Calculated properties

LAK predicts that CdMnSe2 (space group Cm, no. 8) has a magnetic moment per atom of 0.0 Bohr magnetons per atom.